1. tantalum-doped WSe2 containing 30 mol% WS2, with a dopant concentration of 10^20.62 cm⁻³, after growth in 10^−4 bar of hydrogen at 1100 °C and anion share 0.7 followed by annealing at 550 °C: HSE06 defect energies with mass action (remark: hydrogen from H2 or its compound with the anion, whichever gives it the lower chemical potential) log₁₀ of the hole density in cm⁻³ 20.62, solid solubility as log10(atoms/cm³) 20.93, μ − μ_sat -0.215 eV
2. F–Si(NH)–O–Si(O)–OCH3 surface dimer: DFT-PBE ΔE(strain + steric) 1.20 eV per dimer, ionisation energy I 4.61 eV
3. Ba2Mo3ReP4 (P42/mcm, No. 132): DFT-PBE net magnetization 0.00 μ_B/atom
4. TlGaO2 (R32, No. 155): r2SCAN+rVV10 volume 15.3 A^3/atom